Simulation summary

| crystal | space group | case | functional | result |
|---|---|---|---|---|
| HfZr2N | No. 36 | (010) plane strained biaxially by -4.5%, remaining dimensions unchanged | v2-sregTM | electronic density of states near the Fermi level (within about 0.2 eV) 0.638 states/eV per atom |
| AuGeSb | F-43m | +1% uniaxial strain along [110] | HSE06 | electronic density of states near the Fermi level (within about 0.2 eV) 0.190 states/eV per atom; average electron speed at the Fermi level 9.187 10⁵ m/s |
| U2Zr | P6/mmm | - | LDA+SOC | electronic density of states near the Fermi level (within about 0.2 eV) 2.070 states/eV per atom; average electron speed at the Fermi level 1.722 10⁵ m/s |
| ZrMoSi | No. 139 | - | WC | electronic density of states near the Fermi level (within about 0.2 eV) 0.560 states/eV per atom |